DFT results

When Y4ON3 (Pm-3m) is calculated with DFT (r2SCAN), the root-mean-square Fermi speed ⟨v_F²⟩^(1/2) is 8.35 10⁵ m/s, the plasma frequency along the a axis is 4.43 eV, the intraband plasma frequency for b-axis polarisation is 4.43 eV and the plasma frequency along the c axis is 4.43 eV.
We ran ensemble Monte Carlo (on r2SCAN's valleys corrected by HSE06) on pyrite-type SnO2 and found that its electron drift velocity reduction from E_peak to 2E_peak is 30 %, its electron peak velocity v_peak is 2.85 10⁷ cm/s, its applied field needed to bring electrons to 90% of their highest drift velocity is 210 kV/cm, its Monte Carlo electron mobility along the field is 290 cm²/(V s), its threshold field Eth for peak electron velocity is 270 kV/cm and its average carrier energy for electrons under a 300 kV/cm applied field is 1.044 eV.
We ran hybrid DFT (HSE06) on MgAl2SiAs4 (No. 121) (temperature: 300) and found that its HSE06 BTE lattice thermal conductivity κL in the best-conducting direction at 300 K is 36.10 W/m·K, its directionally averaged lattice thermal conductivity κL of the isotopically pure crystal at 300 K from the HSE06 phonon BTE is 35.80 W/m·K, its relative weight of the four-phonon channel in the scattering of phonons that carry heat, from HSE06-based Boltzmann transport at 300 K is 10.7 %, its cutoff MFP giving half of the total lattice thermal conductivity at 300 K by the BTE with the HSE06 hybrid functional is 343.8 nm, its κ_lat (a axis, 300 K, HSE06 BTE) is 35.24 W/m·K and its BTE-calculated LTC along the b axis at 300 K using HSE06 is 35.24 W/m·K.
We ran DFT (LDA) on MoS2 (P63/mmc) and found that its modulus of elasticity in shear is 45 GPa and its Young modulus is 108 GPa. Experimentally, it has a Young's modulus of 330 GPa (suspended thin sheets, average).
We ran DFT (r2SCAN) on Cd2Ni2SnSbO8 (No. 10) and found that its K0 is 146 GPa.
We ran DFT (r2SCAN) on the (110) surface of Ga2Se5 (I4/m) (remark: may be polar) and found that its surface energy per unit area is 0.48 J m⁻².
When Na2BaCd4 (I4/mmm) is calculated with DFT (r2SCAN), the K0 is 27 GPa.
We ran hybrid DFT (HSE06) on In2Ga2AsP3 (C2) and found that its calculated min. direct gap is 1.63 eV, its calculated band gap including spin-orbit coupling is 1.58 eV, its calculated density is 4.74 g cm⁻³ and its energy above the lowest-energy combination of other phases is 25 meV atom⁻¹.
We ran PBEsol, with the gap widened to HSE06's on HgBeTe2 (mercury beryllium telluride) (No. 122) (carriers: holes) and found that its electronic dielectric constant with a scissor shift to the HSE06 band gap is 9.0 and its ε_static (Eg widened to the HSE06 value) is 13.7.
When CuZnVO4 (copper zinc vanadium oxide) (No. 74) is calculated with r2SCAN+U (remark: without scattering by spins), the BTE-calculated LTC along the a axis at 300 K using r2SCAN+U is 10.01 W/m·K, the lattice thermal conductivity along the b axis at 300 K (BTE, r2SCAN+U) is 7.13 W/m·K, the phonon thermal conductivity in the c direction at 300 K from the BTE with r2SCAN+U force constants is 8.18 W/m·K, the phonon thermal conductivity κph in the direction where it is highest, from the Boltzmann equation with r2SCAN+U at 300 K is 10.93 W/m·K and the average lattice thermal conductivity of the isotopically pure crystal at 300 K (BTE, r2SCAN+U) is 8.78 W/m·K.
We ran DFT (r2SCAN) on MgAl3 (Pm-3m) and found that its calculated density is 2.53 g cm⁻³, its energy above the lowest-energy combination of other phases is 18 meV atom⁻¹, its cohesive energy is 3.11 eV/atom and its DOS at the Fermi level is 0.33 per eV per atom.
When Pt4InBiTe2 (platinum indium bismuth telluride) (No. 187) is calculated with DFT (r2SCAN), the modulus of elasticity in shear is 32 GPa and the Young modulus is 89 GPa.